First-principles data

We ran DD-PBE0 on HSE06 geometries on a manganese-on-titanium substitution (Mn_Ti) in rutile (titanium dioxide) (charge +1, spin 2, about C1 symmetry, nucleus: Ti with 6 O at 1.81 to 2.19 Å, 3.82 Å from the atom with the most spin, mean of 2 alike) (remark: not checked against measurements; a lower, rearranged state exists; the sign means little, as η is near 1) and found that its nuclear quadrupole coupling constant CQ of ⁴⁷Ti is 21.9 MHz.